1. In4Ag2Zr (P4/mmm, tetragonal): PBEsol wavenumber of the lowest-lying optical phonon at the Brillouin zone centre (negative if imaginary) 60.16 cm⁻¹, phonon-induced electrical resistivity parallel to the basal plane at 300 K 13.78 μΩ-cm, c-axis electron-phonon resistivity at 300 K 26.25 μΩ-cm, electron-phonon coupling strength λ 0.346, mean free path l_e of conduction electrons at 300 K 11.19 nm
2. CdCu2SiS2Te2 (C2, monoclinic): HSE06 wavenumber of the lowest-lying optical phonon at the Brillouin zone centre (negative if imaginary) 53.48 cm⁻¹
3. B-Ta2O5, at 3 GPa: r2SCAN wavenumber of the lowest-lying optical phonon at the Brillouin zone centre (negative if imaginary) 86.29 cm⁻¹, mean electronic dielectric constant ε_∞ 5.172, mean long-wavelength refractive index 2.274 [experiment: Ta2O5 (phase not stated) at ambient pressure: electronic permittivity 4.84 (refractive index squared), refractive index 2.27 (at 488 nm)]
4. TiTaGe (P-62m, hexagonal): MACE-MPA-0 (machine-learned potential) wavenumber of the lowest-lying optical phonon at the Brillouin zone centre (negative if imaginary) 93.06 cm⁻¹
5. RhZnF6 (R-3, rhombohedral), (0001)-plane biaxial strain: +1.6%: r2SCAN wavenumber of the lowest-lying optical phonon at the Brillouin zone centre (negative if imaginary) 131.2 cm⁻¹
6. InCuZr (P63mc, hexagonal), cell parameters taken from ZrAuIn: SevenNet-l3i5 (machine-learned potential) wavenumber of the lowest-lying optical phonon at the Brillouin zone centre (negative if imaginary) 71.77 cm⁻¹
7. RuPSe (P21/c, monoclinic), at 12 GPa: PBEsol wavenumber of the lowest-lying optical phonon at the Brillouin zone centre (negative if imaginary) 137.3 cm⁻¹
8. Cd3BeTe4 (I-42m, tetragonal): PET-OMAD-S (machine-learned potential) wavenumber of the lowest-lying optical phonon at the Brillouin zone centre (negative if imaginary) 42.73 cm⁻¹, isotropic average of the lattice thermal conductivity tensor at 300 K 4.529 W/m·K, lattice thermal conductivity κ_⊥ (normal to c) at 300 K 4.754 W/m·K, c-axis κ_lat at 300 K 4.077 W/m·K, Tr(κ_L)/3 at 300 K with zero isotopic mass variance 4.620 W/m·K
9. CoNi2Ga3 (P4/mmm), at 4 GPa: r2SCAN wavenumber of the lowest-lying optical phonon at the Brillouin zone centre (negative if imaginary) 115.0 cm⁻¹
10. Sn2Cd2P3Sb (C2, monoclinic), (010)-plane biaxial strain: +1.5%: PET-OMat-S (machine-learned potential) wavenumber of the lowest-lying optical phonon at the Brillouin zone centre (negative if imaginary) 46.33 cm⁻¹
11. spinel In2CdO4 (Fd-3m, cubic), +1% [001] uniaxial strain: PBE0 wavenumber of the lowest-lying optical phonon at the Brillouin zone centre (negative if imaginary) 89.21 cm⁻¹
12. AlTl2LiF6 (Fm-3m, cubic): SevenNet-l3i5 (machine-learned potential) wavenumber of the lowest-lying optical phonon at the Brillouin zone centre (negative if imaginary) 57.57 cm⁻¹